DFT results

Task: estimate the DFT (r2SCAN) result for Sc3RhCo2 (space group I4/mmm) (at 4.5 GPa).
Answer: density of states within about 0.4 eV of the Fermi level 0.408 states/eV per atom, spin polarisation near the Fermi level 10.61 % and largest spin moment on one atom 1.145 μB

Q: What does DFT (PBEsol) give for TiCrNb16 intermetallic (space group C2/m)?
A: The density of states within about 0.4 eV of the Fermi level is 1.383 states/eV per atom.

Task: estimate the r2SCAN+D3(BJ) result for V2Sn3S3Se7 (space group P3m1) (same cell size and shape as V2Pt3S3Se7).
Answer: density of states within about 0.4 eV of the Fermi level 0.381 states/eV per atom, spin polarisation near the Fermi level 72.76 % and largest spin moment on one atom 1.563 μB

Task: estimate the DFT (r2SCAN) result for WSi2 (space group Pnma) (+1.6% biaxial strain in the (001) plane).
Answer: density of states within about 0.4 eV of the Fermi level 0.092 states/eV per atom, energy relative to the unstrained cell 9.909 meV/atom and mean in-plane stress, positive in tension 6.790 GPa

Task: estimate the mTASK result for SrCaMg2Cu4 (space group P4/mmm).
Answer: density of states within about 0.4 eV of the Fermi level 0.388 states/eV per atom

Task: estimate the r2SCAN+rVV10 result for Nb2SnReSe8 (space group Cm) (+0.75% uniaxial strain along [010]) (remark: doubtful: the average over energy may be far from the value at the Fermi level itself, and can even change the other way).
Answer: density of states within about 0.4 eV of the Fermi level 0.338 states/eV per atom

Q: What does BEEF-vdW give for Ca3Ta2O3S4 (space group P63)?
A: The density of states within about 0.4 eV of the Fermi level is 0.274 states/eV per atom.

Q: What does AM05 give for D0c Pt3Al?
A: The density of states within about 0.4 eV of the Fermi level is 0.516 states/eV per atom.

Task: estimate the hybrid DFT (HSE06) result for the titanium telluride Ti3Te4 (space group P63/m) (same cell size and shape as Sb3Te4).
Answer: density of states within about 0.4 eV of the Fermi level 0.715 states/eV per atom

Q: What does hybrid DFT (HSE06) give for Ti3MoCo2Si2Ge (space group Pm)?
A: The density of states within about 0.4 eV of the Fermi level is 0.353 states/eV per atom.

Task: estimate the DFT (r2SCAN) result for Ta2P2SO (space group P-1).
Answer: density of states within about 0.4 eV of the Fermi level 0.307 states/eV per atom

Task: estimate the optPBE-vdW result for LaRuC2 (space group P41).
Answer: density of states within about 0.4 eV of the Fermi level 0.545 states/eV per atom

Task: estimate the DFT (PBEsol) result for the iron nickel boride Fe2NiB (space group I-4).
Answer: density of states within about 0.4 eV of the Fermi level 0.935 states/eV per atom, spin polarisation near the Fermi level -16.59 % and largest spin moment on one atom 1.861 μB

Q: What does DFT (r2SCAN) give for Ba4Hf3TiO11 (space group P4mm)?
A: The density of states within about 0.4 eV of the Fermi level is 0.236 states/eV per atom.

Task: estimate the optB86b-vdW result for C4N5S3 (space group P-1).
Answer: density of states within about 0.4 eV of the Fermi level 0.186 states/eV per atom

Task: estimate the r2SCAN+rVV10 result for Pb8SiC7 (space group P3m1) (external pressure of 2 GPa).
Answer: density of states within about 0.4 eV of the Fermi level 0.301 states/eV per atom

Q: What does WC give for YTiAu6 (space group P1)?
A: The density of states within about 0.4 eV of the Fermi level is 0.508 states/eV per atom.

Q: What does hybrid DFT (HSE06) give for Zr7W6O30 (space group P3) (on the lattice of Ti7W6O30)?
A: The density of states within about 0.4 eV of the Fermi level is 0.164 states/eV per atom.

Task: estimate the hybrid DFT (HSE06) result for the copper zinc gallium telluride Cu2ZnGaTe4 (space group C2).
Answer: density of states within about 0.4 eV of the Fermi level 0.376 states/eV per atom

Task: estimate the BEEF-vdW result for Pu2InGa intermetallic (space group P4/mmm).
Answer: density of states within about 0.4 eV of the Fermi level 2.417 states/eV per atom and largest spin moment on one atom 5.570 μB

Q: What does mTASK give for TaCo6Ti5 intermetallic (space group Cmmm) (external pressure of 10 GPa)?
A: The density of states within about 0.4 eV of the Fermi level is 0.542 states/eV per atom, the spin polarisation near the Fermi level is 65.19 % and the largest spin moment on one atom is 1.445 μB.

Q: What does mTASK give for the tantalum zirconium titanium oxide TaZrTi2O8 (space group P422)?
A: The density of states within about 0.4 eV of the Fermi level is 0.212 states/eV per atom, the spin polarisation near the Fermi level is 99.86 % and the largest spin moment on one atom is 0.478 μB.

Q: What does DFT (r2SCAN) give for CoNi2Ag3In6 intermetallic (space group Pm)?
A: The density of states within about 0.4 eV of the Fermi level is 0.438 states/eV per atom.

Q: What does DFT (r2SCAN) give for GeCoSi (space group Pnma)?
A: The density of states within about 0.4 eV of the Fermi level is 0.504 states/eV per atom.